According to PBEsol ΔSCF on r²SCAN+rVV10 geometries, a Si atom (in SiH3; bonded to 3 H, and to Co of the surface) of reacted Si2H6 (split into SiH3 (on Co) and SiH3 (on Co and Si)) on bare CoSi2(111), ending in a Si-Co-Si trilayer (coverage 0.91 per nm²) (remark: not checked against measurements; other products may be lower) has a work-function-corrected Si 2p3/2 BE shift (adsorbate-free surface Φ added) relative to Si bonded to 3 H and Si in gas-phase Si₂H₆ of -2.07 eV. At the r²SCAN on HSE06 geometries level, Na incorporated on the Hf sublattice in baddeleyite-type HfO₂ (charge -2, spin 1/2, about C1 symmetry, nucleus: Hf with 7 O at 2.04 to 2.26 Å, 4.01 Å from the atom with the most spin) (remark: this charge is never the stable one) shows an atomic spin population (Voronoi partitioning) of 0.007 electrons. According to binary-encounter-Bethe (BEB) theory on Hartree-Fock orbitals with an ωB97M-V threshold, gaseous InHBr (name: bromohydridoindium) (remark: not checked against measurements) has a total electron-impact ionization cross section at 70 eV of 8.75 Å², a total electron-impact ionization cross section at 100 eV of 8.26 Å², a total electron-impact ionization cross section at 200 eV of 6.42 Å², a total electron-impact ionization cross section at 500 eV of 3.79 Å² and a total electron-impact ionization cross section at 1000 eV of 2.32 Å². According to HSE06 on r²SCAN+rVV10 geometries, anatase-phase TiO₂ with 1 Ti replaced by Ca and 2 O replaced by F in a cell of 8 formula units (space group P-42m, lowest-energy configuration sampled, fully relaxed at zero pressure) (remark: not checked against measurements) has a calculated bandgap energy of 3.70 eV. At the harmonic transition-state theory on optB88-vdW//rev-vdW-DF2 level, the reaction Mo(PhMe)* → Mo* + PhMe* on Mo(110) (remark: the same calculation in rev-vdW-DF2 missed its lab check on barriers) shows a log10 of the forward rate constant in s⁻¹ at 200 °C of 9.5, a log10 of the forward rate constant in s⁻¹ at 300 °C of 10.2, a log10 of the forward rate constant in s⁻¹ at 400 °C of 10.6 and a base-10 logarithm of the per-site reverse rate constant in s⁻¹ at 300 °C and unit coverages of 9.3. According to RPBE on r²SCAN geometries, Mo incorporated on the Ti sublattice in Ti₅Si₃ (P6₃/mcm) (energetically preferred inequivalent site, rich-limit μ set by the bulk elements or by vacancies forming spontaneously, secondary compounds excluded) (remark: not checked against measurements) has a heat of solution of bulk molybdenum at the Ti-rich limit of 0.14 eV and a heat of solution of bulk molybdenum at the Si-rich limit of -1.06 eV. At the HSE06 on r²SCAN geometries level, an O atom (bonded to 3 Ga; 3.24 Å from the defect) at interstitial H (charge -1; as H on metal; nearest metals Ga at 1.6 Å, Zn at 2.5 Å, Ga at 2.7 Å, In at 2.9 Å and In at 3.3 Å) in amorphous oxide with a metal composition of In:Ga:Zn = 1:4:1 (remark: such values missed their lab check; a learned potential made the glass; usually not the lowest form at this charge) shows a ¹⁷O quadrupole coupling constant (C_Q) of 6.84 MHz. At the RPBE//rev-vdW-DF2 level, the reaction AlCpI* → Al(Cp)* + I* on Al/Sc-terminated Al3Sc(111) (remark: this method puts whole depositions too far uphill) shows a ΔE_rxn (species adsorbed separately) of -0.42 eV. At the r²SCAN+rVV10 + harmonic transition-state theory on rescaled r²SCAN geometries and vibrations level, F migration by the interstitial mechanism in Ni2Si (Pnma) (in the fastest direction, along [010], under 1 bar each of HF and H2, as if the solution stayed dilute and no compound formed) (remark: not checked against measurements) shows a common logarithm of the permeability coefficient in atoms per metre per second at 100 °C of -39.0, a common logarithm of the permeability coefficient in atoms per metre per second at 400 °C of -14.0 and a common logarithm of the permeability coefficient in atoms per metre per second at 800 °C of -2.2. At the PBEsol (partly with r²SCAN force constants) + T-matrix level, Y incorporated on the Ga sublattice in β-Ga₂O₃ (Ga_oct site, q = 0) (remark: not checked against measurements) shows a ν_res for phonon scattering of 2.2 THz. At the PBEsol ΔSCF on r²SCAN+rVV10 geometries level, a Si atom (in C4H12NSi; bonded to 2 C and N, and to Ge of the surface) of reacted SiMe2(NMe2)2 (split into C4H12NSi (on Ge and Si) and C2H6N (on Si)) on bare Si0.5Ge0.5(100), with buckled dimers (p(2×2)) (coverage 0.82 per nm²) (remark: its lab check passed, but had no case like this; one random arrangement of the alloy; other products may be lower) shows an E_B(Si 2p3/2) (adsorbate-free surface E_vac = 0, calibrated to one experimental line) of 105.97 eV and a Si 2p3/2 core-level shift with respect to the substrate line of 1.68 eV. According to LAK, N in place of O in the a-SiO₂ stack between W(110) electrodes, with an added 1.8 O/nm² (N = 8.8×10¹³ cm⁻², a-SiO₂ site coordinated to 2 Si, 9.2 Å from the electrode's outermost plane at interface 1) (remark: one site in one model; a lone defect's would differ; not checked against measurements) has an E_f at the electrode's E_F (N₂ and O₂ molecule references) of 4.43 eV. According to ωB97M-V/SMD//B3LYP-D4, the aqueous reaction of water with the SiCN model cluster Si(OH)₃-NHCH₃ that breaks the Si–N bond (associative mechanism, in pure water, 3 extra water molecules treated explicitly) (remark: this method missed its lab check) has a relative electronic energy of the product complex (separated reactants set to zero) of -99.4 kJ mol⁻¹. At the HSE06 level, N incorporated on the O sublattice neighboring a vacancy on the O sublattice in InGaZnO₄ (P2/m) (Ga and Zn ordered in rows, charge 0, spin 1/2, on the O site with 2 Ga and 2 Zn at a mean 1.99 Å and the O site with 2 Ga and 2 Zn at a mean 2.03 Å, about C1 symmetry, nucleus: In with 6 O at 2.15 to 2.23 Å, 3.64 Å from the atom with the most spin) (remark: this charge is never the stable one; the isotropic part lacks core polarization) shows a ¹¹⁵In isotropic hyperfine constant of 79.3 MHz and a ¹¹⁵In anisotropic HF coupling A_aniso (A∥ = A_iso + 2A_aniso) of 2.12 MHz. According to HSE06 + Boltzmann transport with a constant mean free path, Chevrel-phase Mo₃Se₄ (r2SCAN-optimized geometry) (remark: the same calculation in r2SCAN missed its lab check; this method found a gap on its coarse mesh, which may be false) has an initial slope dρ_H/dB of the ordinary Hall resistivity for B ∥ a at 295 K (negative if electron-like) of 2.62 ×10⁻¹⁰ m³/C, a normal Hall coefficient at 295 K in a weak magnetic field parallel to c (negative for n-type conduction) of 74.2 ×10⁻¹⁰ m³/C and an orientation-averaged normal Hall coefficient at 295 K (low field, negative for n-type conduction) of 26.5 ×10⁻¹⁰ m³/C. According to PBEsol + defect scattering theory, a vacancy on the Al sublattice in CuAl₂ (I4/mcm) (remark: not checked against measurements) has a Δρ_0,avg/c in the dilute limit of 6.10 μΩ cm per at.%. According to HSE06 on r²SCAN geometries, a Ga atom (bonded to 5 O; to 4 O without the defect; 2.48 Å from the defect) at interstitial H (charge -1; as a hydroxyl; nearest metals Ga at 2.4 Å, Ga at 2.5 Å, Zn at 2.6 Å, Zn at 2.7 Å and In at 2.8 Å) in amorphous oxide with a metal composition of In:Ga:Zn = 1:3:2 (remark: such values missed their lab check; a learned potential made the glass; metals trap two of the electrons, and in HSE06 such forms are almost never as stable as charge +1) has a C_Q(⁷¹Ga) of 21.1 MHz. According to r²SCAN molecular dynamics, the recoil ejection of Ge from the surface of bare Ge(100) p(2x2) slab with tilted dimers (outermost Ge atom (3 Ge–Ge bonds to the surface) given a recoil energy of 6.674 eV along the outward normal, 1.28 nm² cell, 0 K, single trajectory) has a surface-normal KE of Ge (t = 13.92 fs) of 5.85 eV, a surface-normal KE of Ge (t = 25.88 fs) of 4.55 eV, a surface-normal KE of Ge (t = 42.75 fs) of 3.03 eV, a surface-normal KE of Ge (t = 63.22 fs) of 2.09 eV, a surface-normal KE of Ge (t = 82.89 fs) of 1.59 eV and a surface-normal KE of Ge (t = 109.53 fs) of 1.15 eV. At the ωB97X-D3(BJ) level, gaseous SiMeBr2 (name: dibromo(methyl)silicon) shows a Hirshfeld charge of the silicon atom of 0.25 e, a Hirshfeld partial charge on the methyl (Me) ligand of -0.04 e, a net charge on each Br atom from Hirshfeld population analysis of -0.10 e, a Hirshfeld spin population on the Si atom of 0.67, a Hirshfeld spin population on the methyl ligand of 0.10 and a Hirshfeld N_α − N_β for each Br atom of 0.12. According to r²SCAN-D4/SMD//B3LYP-D4 with 12 explicit outer waters, the equilibrium in water between reactants [SiO(OH)₃]⁻ + C₂H₄O₃ and products [Si(C₂H₂O₃)(OH)₃]⁻ + H₂O (ligand, in any protonation state: glycolate) (remark: not checked against measurements, and ωB97M-V/SMD's mean absolute error on binding constants is 1.8 log units) has a decimal logarithm of the equilibrium constant K at 25 °C of 2.8. At the ωB97M-V//ωB97X-D3(BJ) level, the gas-phase protolysis Co(CH2CHCH2)(CO)3 + HCOOH → Co(HCOO)(CO)3 + CH3CHCH2 (remark: this method missed its lab check on transition metals' reaction enthalpies) shows a 298 K reaction enthalpy of -46.4 kJ mol⁻¹, a ΔG_rxn (100 °C, 1 bar) of -70.0 kJ mol⁻¹, a ΔG_rxn (200 °C, 1 bar) of -75.8 kJ mol⁻¹, a ΔG_rxn (300 °C, 1 bar) of -81.6 kJ mol⁻¹ and a ΔG_rxn (400 °C, 1 bar) of -87.3 kJ mol⁻¹. According to optB88-vdW//r²SCAN+rVV10, the reaction Mo(C6H6)2 → Mo(C6H6)* + C6H6 on NH₂/NH-terminated amorphous Si₃N₄ (4.3 NH₂/nm², 4.3 NH/nm²) (slab cell with a surface area of 1.16 nm²) (remark: r2SCAN+rVV10 missed its lab check on barriers; a lower path may exist; its edge-sharing tetrahedra may be unusually reactive; one patch of a glass that a learned potential made; the saddle may be that of another motion; the slab has a lower form) has an activation barrier from the adsorbed state of 1.95 eV. At the HSE06 on r²SCAN geometries level, an O atom (bonded to 3 In and 1 Zn; 3.23 Å from the defect) at an O vacancy (charge 0; the missing O was bonded to 4 In; nearest metals In at 1.7 Å, In at 1.9 Å, In at 2.1 Å, In at 2.6 Å and Zn at 3.2 Å) in amorphous oxide with a metal composition of In:Ga:Zn = 5:1:3 (remark: such values missed their lab check; a learned potential made the glass; it may ionize in a larger cell) shows a ¹⁷O quadrupole coupling constant (C_Q) of 2.26 MHz. According to RPBE-D3//r²SCAN+rVV10, W(NtBu)2(NMe2)2 adsorbed on hydroxylated α-Al2O3(0001), with 15.3 bridging OH per nm² (0.73 intact molecules per nm²) (remark: not checked against measurements) has an adsorption energy E_ads (negative = exothermic) of -1.16 eV.